DFT results

Ca6Au5Zn (Immm) by r²SCAN -> electronic density of states N(EF) with SO coupling 0.61 per eV per atom
Ba2IrZn3Sn4 (P-4m2) by r²SCAN -> electronic density of states N(EF) with SO coupling 0.53 per eV per atom